Within r2SCAN, orthorhombic KNaCa<sub>2</sub>F<sub>2</sub>Br<sub>4</sub> in Amm2, No. 38 (remark: doubtful) is found to have a hole mass (harmonic mean over directions) of 4.136 m_e.

hexagonal Ti<sub>4</sub>PN<sub>2</sub>S in P-6m2, No. 187 was studied in r2SCAN, where its density of states within about 0.2 eV of the Fermi level equals 0.391 states/eV per atom.

Within evGW0@r²SCAN, δ-lithium metaaluminate is found to have a theoretical smallest direct gap of 9.772 eV.

Within PET-OMAD-S (machine-learned potential), tetragonal Al<sub>4</sub>CN<sub>2</sub>O in I-42m, No. 121 (pressurized to 6 GPa) is found to have a mean lattice thermal conductivity at 300 K of 110.2 W/(m K), a lattice thermal conductivity across the c axis at 300 K of 111.8 W/(m K), a lattice thermal conductivity along the c axis at 300 K of 106.9 W/(m K) and a mean lattice thermal conductivity at 300 K with a single isotope of each element of 110.4 W/(m K).

Li3WO3F3 in R3 was studied in r2SCAN, where its volume equals 10.2 Å³ per atom.

rhombohedral Ni<sub>2</sub>PdPt<sub>3</sub>Sb<sub>6</sub> in R-3, No. 148 was studied in r2SCAN, where its energy of formation equals -0.37 eV per atom.

MoSi2-type Au2Al in I4/mmm (+2% biaxial strain in the (110) plane) was studied in PET-OMAD-S (machine-learned potential), where its lowest optical phonon at the zone centre (negative if imaginary) equals 68.04 cm⁻¹.

Within PBEsol, hexagonal sodium peroxide in P6<sub>3</sub>/mmc, No. 194 is found to have a static permittivity of 7.1.

Within PBEsol, tetragonal Tl<sub>2</sub>TeS<sub>4</sub> in I4/m, No. 87 is found to have a volume of 26.6 Å³ per atom.

monoclinic HgZn<sub>5</sub>S<sub>4</sub>Te<sub>2</sub> in Cm, No. 8 was studied in PET-MAD-S 1.6 (machine-learned potential), where its bulk modulus equals 60 GPa.

Within r2SCAN, tetragonal CrRh<sub>4</sub>CuGa<sub>2</sub> in P4/mmm, No. 123 (pressurized to 2.5 GPa) is found to have a lattice constant a of 4.188 Å, a lattice constant c of 5.984 Å, a density of 10.54 g/cm³, a mean distance to the nearest neighbour of 2.573 Å, a shortest distance from Cu to its first shell of neighbours of 2.575 Å and a longest distance from Cu to its first shell of neighbours of 2.575 Å.

Within HLE17, tetragonal Fe<sub>2</sub>PtPd in P4/mmm, No. 123 (+0.8% (001) biaxial strain) is found to have a net moment of 1.72 μB per atom.

Within LDA, triclinic AlPOTeSe<sub>2</sub> in P1, No. 1 (remark: doubtful: it includes the strain energy of another functional's geometry) is found to have an energy of formation of -0.79 eV per atom.

tetragonal MnZnSn in P4/nmm, No. 129 was studied in r2SCAN (remark: not the ground state; without LO-TO splitting), where its top optical phonon equals 210 cm⁻¹.

Within AM05+SOC, Ta3Nb in Fm-3m is found to have a volume of 17.5 Å³ per atom.

Within r2SCAN, cubic Li<sub>2</sub>CdSn in F-43m, No. 216 is found to have an energy of formation of -0.36 eV per atom.

rhombohedral GaBAs<sub>2</sub> in R3m, No. 160 (-0.5% (10-10) biaxial strain) was studied in PET-OMat-S (machine-learned potential), where its energy relative to the unstrained cell equals 0.599 meV/atom and its mean in-plane stress, positive in tension equals -1.004 GPa.

Ga2Al3PSb4 in R3m was studied in PBEsol (remark: without LO-TO splitting), where its top optical phonon equals 411 cm⁻¹.

Within DD-RSH-CAM, rhombohedral KSr<sub>2</sub>O<sub>6</sub>I in R-3, No. 148 (-0.75% (11-20) biaxial strain) is found to have a theoretical smallest direct gap of 7.535 eV.

orthorhombic Hf<sub>4</sub>NbMo in Cmmm, No. 65 was studied in SevenNet-0 (machine-learned potential) (remark: doubtful: it relaxed to a cell whose proportions differ from the given one's by over 8%), where its energy of formation equals 0.02 eV per atom.

orthorhombic TaV<sub>3</sub>N<sub>4</sub> in Cmm2, No. 35 was studied in r2SCAN, where its density of states within about 0.2 eV of the Fermi level equals 0.090 states/eV per atom.

monoclinic nitrogen dioxide in P2<sub>1</sub>/c, No. 14 was studied in r²SCAN+D3(BJ), where its lowest optical phonon at the zone centre (negative if imaginary) equals 50.38 cm⁻¹.

Within HSE06, cubic Ba<sub>3</sub>Y in Fm-3m, No. 225 is found to have a theoretical band gap of 0.00 eV.

monoclinic WTiN in P2/m, No. 10 (at the lattice parameters of WMoN) was studied in HISS, where its density of states within about 0.2 eV of the Fermi level equals 0.398 states/eV per atom.

Within HISS, rhombohedral NbCr<sub>2</sub>C<sub>2</sub> in R-3m, No. 166 (uniaxially strained by +1.5% along [1-100], zero transverse strain) (remark: doubtful: a control may not isolate what it is meant to, or may not be quite as described) is found to have a density of states within about 0.2 eV of the Fermi level of 0.573 states/eV per atom, an energy relative to the unstrained cell of 0.706 meV/atom and a uniaxial stress, positive in tension of 6.836 GPa.

ZnFeSb in P4/nmm was studied in r²SCAN-L, where its theoretical band gap equals 0.00 eV.

Within BEEF-vdW, rhombohedral ZnAlPSe in R3m, No. 160 is found to have a hole mass (harmonic mean over directions) of 0.328 m_e.

Within r2SCAN, orthorhombic silicon dioxide in Pnma, No. 62 is found to have a mean lattice thermal conductivity at 300 K of 22.81 W/(m K) and a mean lattice thermal conductivity at 300 K with a single isotope of each element of 22.90 W/(m K). In experiments on SiO2 (amorphous, fused quartz glass), the thermal conductivity is 1.4 W/(m K).

cubic aluminium niobate in F-43m, No. 216 was studied in r²SCAN+D3(BJ)-ATM (remark: without LO-TO splitting), where its top optical phonon equals 1047 cm⁻¹.

orthorhombic CaPdCoP<sub>2</sub> in F222, No. 22 was studied in HSE06, where its net moment equals 0.36 μB per atom.

Within HSE06, Au2MgMnN2Ni4 in I4/mmm (remark: not the ground state) is found to have a net moment of 0.55 μB per atom.

orthorhombic TaRh<sub>2</sub> in Cmcm, No. 63 (-2.4% (010) biaxial strain) was studied in r2SCAN, where its lattice constant a equals 3.710 Å, its lattice constant b equals 12.37 Å, its lattice constant c equals 3.838 Å, its density equals 14.59 g/cm³, its mean distance to the nearest neighbour equals 2.647 Å and its shortest distance from Ta to its first shell of neighbours equals 2.631 Å.